DFT results

Crystal, Case, Method, Remark, Result
"monoclinic ZrO₂(-111), hydroxylated (4.5 bridging OH per nm²)", "reaction O-H* + HfCp2Me2 → O-Hf(C5H5)Me2* + CpH (HfCp2Me2 = bis(cyclopentadienyl)dimethylhafnium), supercell area of 1.33 nm²", ωB97M-V//r²SCAN+rVV10, r2SCAN+rVV10 missed its lab check on barriers; a lower path may exist; includes a rearrangement of the surface, transition-state energy relative to the adsorbed state 0.96 eV
otherwise H-terminated Si(110), "reaction GeH3* + H* → GeH2* + H2(g) (elimination from an adsorbed fragment; the group's H leaves with the other site's H) at two bonded surface atoms (Si-GeH3 and Si-H), surface supercell of 1.25 nm²", RPBE//r²SCAN+rVV10, "not checked against measurements; may be too high, as the path was followed without spin", reaction barrier 2.19 eV; overall energy barrier including desorption (largest rise from any state to a later one) 2.19 eV
"non-crystalline HfO₂ with 6.7 OH nm⁻², on which O-H* + MoO₂Cl₂ → O-MoO₂Cl* + HCl has taken place", "reaction MoO2Cl* + H2 → MoHOCl(OH)*, supercell area of 1.19 nm²", HSE06-D3(BJ)//r²SCAN+rVV10, not checked against measurements; a lower path may exist; one patch of a glass that a learned potential made, transition-state energy relative to the adsorbed state 1.48 eV; ΔE_TS (vs. separated reactants) 1.34 eV
"OH-terminated α-cristobalite SiO₂(101), 4.9 single SiOH/nm²", "reaction O-H* + SiMe3Cl + NMe3 → O-SiMe3* + NMe3·HCl (first ligand exchange), surface supercell of 1.63 nm²", r²SCAN+rVV10, this method missed its lab check on barriers; a lower path may exist; the relay never takes the proton, forward reaction barrier from the adsorbed state 1.19 eV; relative energy of the transition state (zero = separated reactants) -0.28 eV; barrier for the back reaction of the adsorbed products 1.14 eV
4H-SiC(0001) with bilayer-height steps and H termination away from the reaction site, "reaction SiH3* + H* → SiH2* + H2(g) (elimination from an adsorbed fragment; the group's H leaves with the other site's H, and its Si atom bonds to that site) at an atom of a step's edge and the lower terrace's nearest (C-SiH3 and Si-H), surface supercell of 2.62 nm²", ωB97M-V//r²SCAN+rVV10, not checked against measurements; a lower path may exist, energy barrier measured from the start of the path 3.23 eV; barrier for the back reaction of the adsorbed products 2.39 eV
pristine Rh(111) surface, "reaction Si2H6 → SiH3* + SiH3* (dissociative adsorption), surface supercell of 0.99 nm²", r²SCAN+rVV10, this method missed its lab check on barriers; no saddle was found; r2SCAN+rVV10's magnetism here may be an artefact, energy barrier measured from the start of the path 0.00 eV
Ge(110) with a monolayer of H (one on each outermost Ge atom), "etch step (*Ge)(*GeH)2GeH + H2O(g) → (*GeH)2GeH(OH) + *GeH (H2O breaking the Ge-Ge back bond), in-plane cell area of 1.36 nm²", RPBE//r²SCAN+rVV10, r2SCAN+rVV10 missed its lab check on barriers; a higher saddle may lie on the way; the saddle covers only a later part of the step, "ΔE‡ relative to the adsorbed reactants 1.46 eV; transition state energy E_TS referenced to the free reactants 1.50 eV; overall reaction barrier, taken as the greatest climb from any state to one after it 1.50 eV"
β-Si3N4(0001) with 6.0 NH2 and 6.0 NH per nm², "reaction N-H* + MoCl5 → N-MoCl4* + HCl (first ligand exchange), 1.50 nm² cell", r²SCAN+rVV10, this method missed its lab check on barriers; a lower path may exist, forward reaction barrier from the adsorbed state 0.42 eV; relative energy of the transition state (zero = separated reactants) -1.08 eV; reverse barrier height with respect to an intermediate 0.28 eV
(110) face of molybdenum with a half monolayer of atomic oxygen adsorbed in threefold hollow positions (2×1 periodicity), "reaction Ru(dmbd)(CO)3 → C9H9O3Ru* + H* (by C-H scission, on the surface's metal atoms; Ru(dmbd)(CO)3 = tricarbonyl(2,3-dimethylbutadiene)ruthenium), supercell area of 1.12 nm²", RPBE//r²SCAN+rVV10, r2SCAN+rVV10 missed its lab check on barriers; includes a rearrangement of the surface, transition-state energy relative to the adsorbed state 2.07 eV
AlN(0001) with three NH₂ and one NH₃ per four surface Al atoms, "reaction NH2* + butanal → N=C4H8* + H2O, supercell area of 1.00 nm²", r²SCAN+rVV10, "this method missed its lab check on barriers; a higher saddle may lie on the way; a lower path may exist; a lower, reacted state exists; other bonds change too; the polar slab has an unscreened field", transition-state energy relative to the adsorbed state 2.05 eV
H-covered Si(001)-2×1, "reaction Si3H8(g) + H* → SiH3* + Si2H6(g) (exchange with a surface group; the molecule's Si atom gives one of its own H atoms to the leaving group, and takes the surface's) at a surface Ge atom next to Ge, surface supercell of 2.36 nm²", HSE06-D3(BJ)//r²SCAN+rVV10, not checked against measurements, forward reaction barrier from the adsorbed state 1.95 eV; relative energy of the transition state (zero = separated reactants) 1.29 eV; barrier for the back reaction of the adsorbed products 2.08 eV; overall energy barrier including desorption (largest rise from any state to a later one) 1.95 eV
"hydroxylated bixbyite In2O3(111), with 3.4 bridging OH per nm²", "reaction O-H* + O-GaMe2* → (O)2GaMe* + CH4 (later ligand exchange; following O-H* + GaMe3 → O-GaMe2* + CH4; the grafted Ga is bonded to one O and one OH of the surface), 1.78 nm² cell", RPBE//r²SCAN+rVV10, r2SCAN+rVV10 missed its lab check on barriers; a lower path may exist; may be largely strain, reaction barrier 1.39 eV; barrier for the back reaction of the adsorbed products 0.83 eV
bare Ru(0001), "reaction RuCpEt(CO)2 → Ru(C5H5)Et(CO)* + CO* (RuCpEt(CO)2 = dicarbonyl(cyclopentadienyl)(ethyl)ruthenium), 1.01 nm² cell", optB88-vdW//r²SCAN+rVV10, r2SCAN+rVV10 missed its lab check on barriers, transition-state energy relative to the adsorbed state -0.01 eV; ΔE_TS (vs. separated reactants) -2.56 eV
pristine W(110), "reaction MoCl5 → MoCl4* + Cl*, supercell area of 1.13 nm²", RPBE//r²SCAN+rVV10, "r2SCAN+rVV10 missed its lab check on barriers; a lower, reacted state exists", transition-state energy relative to the adsorbed state 0.07 eV